Calculated properties

monoclinic Cr2Si5O12 (C2/m) by r2SCAN linear response -> Curie-Weiss temperature by linear response -705 K